Simulation summary

We ran DFT (r2SCAN) on intermetallic NbAl₂ (P2/m, no. 10) and found that its volume is 16.5 Å³ per atom.